{"compound": "Na₃Ag₂AuC₆", "space_group": "#12", "method": "HSE06", "lattice constant a [Å]": 11.85, "lattice constant b [Å]": 5.349, "lattice constant c [Å]": 7.526, "density [g/cm³]": 4.049, "mean distance to the nearest neighbour [Å]": 1.808, "β of the conventional cell [°]": 107.9}
{"compound": "Zn₂GeSiAs₄", "space_group": "#121", "method": "r2SCAN", "lattice constant a [Å]": 5.564, "lattice constant c [Å]": 11.35, "density [g/cm³]": 5.019, "mean distance to the nearest neighbour [Å]": 2.407, "mean distance from Zn to its 4 nearest neighbours [Å]": 2.421}